Task: estimate the HSE06 result for ScGe2SbTe5 in Cm (remark: without LO-TO splitting).
Answer: top optical phonon 214 cm⁻¹

Task: estimate the r2SCAN result for Ba3V2O8 in R-3m (-1.5% biaxial strain in the (0001) plane, other dimensions held) (remark: without LO-TO splitting).
Answer: top optical phonon 879 cm⁻¹

Q: What does HSE06 give for VGeO4 in I-4 (-3% uniaxial strain along [001]) (remark: without LO-TO splitting)?
A: The top optical phonon is 967 cm⁻¹.

Task: estimate the r2SCAN result for Sr3La3AlGa2Si3 in C2 (remark: without LO-TO splitting).
Answer: top optical phonon 325 cm⁻¹

Task: estimate the HSE06 result for CuAgCoBr4 in I-4 (+3% uniaxial strain along [110]) (remark: without LO-TO splitting).
Answer: top optical phonon 233 cm⁻¹

Task: estimate the MACE-MPA-0 (machine-learned potential) result for K2LiAgThO4 in Cm (remark: without LO-TO splitting).
Answer: top optical phonon 574 cm⁻¹

Task: estimate the r2SCAN result for CdHg3Te4 in R3m (at 0.5 GPa) (remark: without LO-TO splitting).
Answer: top optical phonon 149 cm⁻¹

Task: estimate the PBEsol result for Mg6AgSn in P4/mmm (remark: without LO-TO splitting).
Answer: top optical phonon 267 cm⁻¹

Task: estimate the r2SCAN result for Y5InN6 in P2/m (remark: without LO-TO splitting).
Answer: top optical phonon 581 cm⁻¹

Task: estimate the PET-MAD-S 1.6 (machine-learned potential) result for Na2ZnSnCl6 in R3 (remark: without LO-TO splitting).
Answer: top optical phonon 265 cm⁻¹

Task: estimate the LDA result for Cu2Ge in Fm-3m (remark: without LO-TO splitting).
Answer: top optical phonon 236 cm⁻¹

Q: What does PBEsol give for RbLiCdO2 in C2/m (+3% biaxial strain in the (001) plane) (remark: without LO-TO splitting)?
A: The top optical phonon is 473 cm⁻¹.

Task: estimate the PBEsol result for NbPtGa in F-43m (remark: without LO-TO splitting).
Answer: top optical phonon 215 cm⁻¹

Task: estimate the HSE06 result for Y2NO in R-3m (remark: without LO-TO splitting).
Answer: top optical phonon 462 cm⁻¹

Task: estimate the r2SCAN result for NaSr2InI2Br4 in P1 (remark: without LO-TO splitting).
Answer: top optical phonon 144 cm⁻¹

Q: What does MACE-MPA-0 (machine-learned potential) give for CdGaAsSe in R3m (on the lattice of CdGaAsS) (remark: without LO-TO splitting)?
A: The top optical phonon is 238 cm⁻¹.